- clean α-Al2O3(0001) surface, C atom (bonded to 2 H, and to O and Al of the surface) of intact adsorbed CH2, coverage 0.73 × 10¹⁴ cm⁻²: r2SCAN+rVV10 bond distance R(C–H) 1.09 angstrom, bond length between adsorbate C and surface O 1.55 angstrom, bond length between adsorbate C and surface Al 1.92 angstrom, Δz above the uppermost heavy atom of the adsorbate-free surface 1.4 angstrom
- bare monoclinic ZrO2(-111), C atom (bonded to 2 H and 2 C) of intact adsorbed EtCOOH, coverage 0.75 per nm²: r2SCAN+rVV10 (remark: at best metastable, as a reacted form is lower; a bond of the surface opens) bond distance R(C–H) 1.09 angstrom, smallest bonded C–C distance 1.51 angstrom, upper end of the C–C bond-length range 1.52 angstrom, Δz above the uppermost heavy atom of the adsorbate-free surface 2.4 angstrom
- bare W(110) surface, C atom (bonded to H, 2 C and Ru; C-C 1.44 to 1.51 Å, C-Ru 2.15 Å; one of 2 alike) of intact adsorbed (benzene)(1,3-cyclohexadiene)ruthenium, coverage 0.88 × 10¹⁴ cm⁻²: r2SCAN+rVV10 (remark: partly dissociated, with a bond stretched by over 18%) bond distance R(C–H) 1.09 angstrom, Δz above the uppermost heavy atom of the adsorbate-free surface 3.6 angstrom
- bare, unpassivated (110) GaAs, C atom (bonded to H and 2 C; C-C 1.38 to 1.41 Å) of intact adsorbed Pt(MeCp)Me3, coverage 0.74 × 10¹⁴ cm⁻²: r2SCAN+rVV10 (remark: partly dissociated, with a bond stretched by over 18%) bond distance R(C–H) 1.08 angstrom, Δz above the uppermost heavy atom of the adsorbate-free surface 3.2 angstrom